| Crystal | Symmetry | Theory | Theoretical band gap [eV] |
|---|---|---|---|
| CsCu2Cl2I | P21/m | DFT-HSE06 | 3.52 |